{"compound": "orthorhombic HfSnO4", "space_group": "Pmn21, No. 31", "method": "DSH", "computed smallest valence-to-conduction band gap at the same k-point [eV]": 3.459}
{"compound": "rhombohedral KIF6", "space_group": "R-3, No. 148", "method": "PBEsol", "computed smallest valence-to-conduction band gap at the same k-point [eV]": 4.030}